{"compound": "individual Bi atom on a free-standing 1H-MoS2 monolayer in which O occupies one S site of the upper S plane", "system": "at the transition state for crossing the sheet", "method": "r2SCAN+rVV10", "r_min(Bi–Mo) [Å]": 2.58, "sheet deformation energy [eV]": 8.42}